Simulation summary

compound & case & method & remark & intrinsic coercive field from the path's steepest slope (forward) [MV/cm] & intrinsic coercive field from the path's steepest slope (backward) [MV/cm] \\
\hline
wurtzite AlN with La on 8.33% of the cation sites & (0001) film at 0% biaxial strain, one quasi-random Al44La4N48 cell, uniform polarization reversal through the layered hexagonal structure & DFT-LDA & the same calculation in r2SCAN+rVV10 missed its lab check; real films switch at far lower fields & 35.1 & 34.5 \\
HfO2:Cd (Pca2₁, 6.25% cation-site substitution, 3.12% of O sites vacant for charge balance) & stress-free, one quasi-random Hf30Cd2O62 cell, uniform polarization reversal through the tetragonal structure & r2SCAN meta-GGA & the same calculation in r2SCAN+rVV10 missed its lab check; the tetragonal structure is distorted; real films switch at far lower fields & 16.7 & 11.5 \\
Hf0.5Zr0.5O2:Y (Pca2₁, 6.25% cation-site substitution, 1.56% of O sites vacant for charge balance) & (111) film at 0% biaxial strain, one quasi-random Hf15Zr15Y2O63 cell, uniform polarization reversal with oxygen crossing the cation planes, through Pbcm & DFT-LDA & the same calculation in r2SCAN+rVV10 missed its lab check; real films switch at far lower fields & 18.7 & 17.4 \\
polar orthorhombic (Pca21) HfO2 with Nb on 12.5% of the cation sites and N on 6.25% of the anion sites & stress-free, one quasi-random Hf28Nb4O60N4 cell, uniform polarization reversal with the polar and spacer layers swapping roles & r2SCAN+rVV10 & this method missed its lab check; real films switch at far lower fields & 15.4 & 11.1 \\
ZrO2:Co (Pca2₁, 3.12% cation-site substitution, 1.56% of O sites vacant for charge balance) & stress-free, one quasi-random Zr31CoO63 cell, uniform polarization reversal through the tetragonal structure & DFT-LDA & the same calculation in r2SCAN+rVV10 missed its lab check; real films switch at far lower fields & 8.2 & 7.3 \\
GaN (wurtzite), In content 33.3% of cation sites & (0001) film at 0% biaxial strain, one quasi-random Ga32In16N48 cell, uniform polarization reversal through the layered hexagonal structure & r2SCAN meta-GGA & the same calculation in r2SCAN+rVV10 missed its lab check; real films switch at far lower fields & 39.9 & 41.2 \\
Hf0.5Zr0.5O2:Gd (Pca2₁, 6.25% cation-site substitution, 1.56% of O sites vacant for charge balance) & (001) film at 0% biaxial strain, one quasi-random Hf15Zr15Gd2O63 cell, uniform polarization reversal through the tetragonal structure & r2SCAN+rVV10 & this method missed its lab check; real films switch at far lower fields & 10.8 & 7.2 \\
wurtzite Al0.75Sc0.25N:O with 6.25% anion-site substitution and 2.08% of cation sites vacant for charge compensation & stress-free, one quasi-random Al35Sc12N45O3 cell, uniform polarization reversal through the layered hexagonal structure & r2SCAN+rVV10 & this method missed its lab check; real films switch at far lower fields & 19.3 & 17.1 \\
HfO2:Co (Pca2₁, 3.12% cation-site substitution, 1.56% of O sites vacant for charge balance) & stress-free, one quasi-random Hf31CoO63 cell, uniform polarization reversal with the polar and spacer layers swapping roles & r2SCAN meta-GGA & the same calculation in r2SCAN+rVV10 missed its lab check; another path to the same state is lower; real films switch at far lower fields & 19.0 & 15.5 \\
Hf0.5Zr0.5O2:Ce (Pca2₁, Ce on 3.12% of cation sites) & stress-free, one quasi-random Zr16Hf15CeO64 cell, uniform polarization reversal with oxygen crossing the cation planes, through Pbcm & r2SCAN meta-GGA & the same calculation in r2SCAN+rVV10 missed its lab check; real films switch at far lower fields & 16.0 & 16.0 \\
polar orthorhombic (Pca21) Hf0.5Zr0.5O2 with La on 6.25% of the cation sites, Si on 3.12% of the cation sites and compensating vacancies on 1.56% of the O sites & stress-free, one quasi-random Zr15Hf14La2SiO63 cell, uniform polarization reversal with oxygen crossing the cation planes, through Pbcm & r2SCAN meta-GGA & the same calculation in r2SCAN+rVV10 missed its lab check; includes an atom's hop to another site; real films switch at far lower fields & 17.4 & 15.9 \\
AlN (wurtzite), Y content 16.7% of cation sites & (0001) film at +1% biaxial strain, one quasi-random Al40Y8N48 cell, uniform polarization reversal through the layered hexagonal structure & DFT-LDA & the same calculation in r2SCAN+rVV10 missed its lab check; real films switch at far lower fields & 27.0 & 26.9 \\
polar orthorhombic ZrO2 (space group Pca2_1) with 6.25% of the cations replaced by Y and 3.12% of the anions replaced by F & stress-free, one quasi-random Zr30Y2O62F2 cell, uniform polarization reversal with oxygen crossing the cation planes, through Pbcm & r2SCAN+rVV10 & this method missed its lab check; real films switch at far lower fields & 13.5 & 13.5 \\
HfO2:Ce (Pca2₁, Ce on 6.25% of cation sites) & (111) film at +3% biaxial strain, one quasi-random Hf30Ce2O64 cell, uniform polarization reversal through the tetragonal structure & DFT-LDA & the same calculation in r2SCAN+rVV10 missed its lab check; the tetragonal structure is distorted; real films switch at far lower fields & 8.3 & 25.4 \\
polar orthorhombic (Pca21) ZrO2 with Gd on 12.5% of the cation sites and Nb on 12.5% of the cation sites & stress-free, one quasi-random Zr24Gd4Nb4O64 cell, uniform polarization reversal with oxygen crossing the cation planes, through Pbcm & r2SCAN meta-GGA & the same calculation in r2SCAN+rVV10 missed its lab check; real films switch at far lower fields & 13.2 & 13.5 \\
Zn and Si co-doped wurtzite AlN (12.5% and 12.5% of cation sites, respectively) & stress-free, one quasi-random Al36Zn6Si6N48 cell, uniform polarization reversal through the layered hexagonal structure & r2SCAN meta-GGA & the same calculation in r2SCAN+rVV10 missed its lab check; real films switch at far lower fields & 38.0 & 37.7 \\